Calculated properties

| compound | system | theory | remark | net number of W atoms deposited per unit area per cycle at 200 °C [atoms/nm²] |
|---|---|---|---|---|
| deposition of tungsten on W(110) by thermal ALD cycles of WBr₅/AlH₃(N(CH₃)₃) | doses: 10 Pa for 2 s then 100 Pa for 10 s, with 5 s purges | a mean-field microkinetic model on optB88-vdW//rev-vdW-DF2 (worse than guessing on published processes) | this model missed its lab check; saturation is unsure, as dense layers rebuild the surface; the cycles deposit an excess of the co-reactant's metal, off the film's composition, with solid WC favoured; the co-reactant alone keeps depositing its own metal; the outcome rests on a by-product's vapour pressure, which is very unsure | 20 |